{"formula": "Fe2AlIrO6", "sg": "Pnnm, orthorhombic", "xc": "DFT (r2SCAN)", "net magnetic moment [μB/atom]": 0.00}
{"formula": "NaMnAlO3", "sg": "R3m, rhombohedral", "xc": "r2SCAN+U", "net magnetic moment [μB/atom]": 0.00}
{"formula": "AgCu2PO4", "sg": "P2/c", "xc": "r2SCAN+rVV10", "net magnetic moment [μB/atom]": 0.00}
{"formula": "TaRhGe", "sg": "Pnma, orthorhombic", "xc": "r2SCAN+D4", "net magnetic moment [μB/atom]": 0.00}
{"formula": "Y3RuSb6", "sg": "P1, triclinic", "xc": "r2SCAN+rVV10", "remark": "the magnetic order is undecided", "net magnetic moment [μB/atom]": 0.01}
{"formula": "CuVO3", "sg": "R-3c, rhombohedral", "xc": "DFT (r2SCAN)", "net magnetic moment [μB/atom]": 0.00}
{"formula": "VNi3P3", "sg": "Cmc2_1, orthorhombic", "xc": "r2SCAN+rVV10", "net magnetic moment [μB/atom]": 0.00}
{"formula": "Sr2LaO3", "sg": "P63/mmc", "xc": "DFT (r2SCAN)", "net magnetic moment [μB/atom]": 0.00}